Calculated properties

[HISS] unsaturated Si bond with three Si back-bonds near the SiO2/Si0.75Ge0.25(001) interface, Si0.75Ge0.25 being strained to Si, 0.8 Å into the Si0.75Ge0.25 from interface 2, total charge 0, reaction: Si-F → bare Si + F in a nearby bond (remark: one path at one site in one model; the bonds that change differ from those named; the products have a lower arrangement; not checked against measurements): reverse activation energy = 0.18 eV, reaction energy = 2.61 eV
[HSE06 (relaxed in HSE06)] one Cl atom replacing one O atom in amorphous Ga-Zn oxide (Ga:Zn atomic ratio 5:1), Ga–O bond distances of 1.86, 1.86 and 1.95 Å at this oxygen site before the defect is introduced (remark: a learned potential made the glass; not checked against measurements; one site in one model; one of its charges may have a lower form; the ion has left its site, so it's more like an interstitial near a neutral vacancy; includes a lasting rearrangement of the glass): trap depth Ec − Et (1−/1+) = 0.10 eV